When triclinic NiBi16Y15O48 (No. 1) is calculated with r2SCAN, the theoretical density is 7.30 g/cc and the E_coh is 5.42 eV per atom.
When ErCrF6 (P312) is calculated with r2SCAN+U, the theoretical density is 5.14 g/cc and the decomposition energy (negative if stable) is 54 meV atom⁻¹.
When cubic Pt3Ca (No. 221) is calculated with r2SCAN, the theoretical density is 15.44 g/cc, the decomposition energy (negative if stable) is 188 meV atom⁻¹, the E_coh is 5.40 eV per atom and the DOS(EF) is 1.00 per eV per atom.
We ran r2SCAN on CaTi2SnO6 (I4mm) and found that its theoretical density is 4.56 g/cc and its E_coh is 6.10 eV per atom.
When triclinic Zn3CdGe4N8 (No. 1) is calculated with r2SCAN+rVV10, the theoretical density is 6.31 g/cc, the decomposition energy (negative if stable) is 16 meV atom⁻¹ and the E_coh is 4.13 eV per atom.
When AgSbTe (Pnma) is calculated with r2SCAN+rVV10, the theoretical density is 6.06 g/cc, the decomposition energy (negative if stable) is 64 meV atom⁻¹ and the E_coh is 2.84 eV per atom.
When monoclinic YSb3Se6 (No. 11) is calculated with r2SCAN+rVV10, the theoretical density is 5.54 g/cc, the decomposition energy (negative if stable) is 12 meV atom⁻¹ and the E_coh is 3.63 eV per atom.
When monoclinic Ge5SeS4 (No. 12) is calculated with r2SCAN+rVV10, the theoretical density is 4.76 g/cc, the decomposition energy (negative if stable) is 119 meV atom⁻¹ and the E_coh is 3.70 eV per atom.
We ran r2SCAN+rVV10 on orthorhombic Ni2Se (No. 63) and found that its theoretical density is 7.08 g/cc, its decomposition energy (negative if stable) is 64 meV atom⁻¹, its E_coh is 4.36 eV per atom and its DOS(EF) is 0.68 per eV per atom.